{"formula": "the reaction cyclo[CH2CHCHCHCHCH]* → C6H6* + H* on Ru(0001)", "xc": "rev-vdW-DF2", "remark": "not checked against measurements", "reaction energy (each species adsorbed separately) [eV]": -0.62}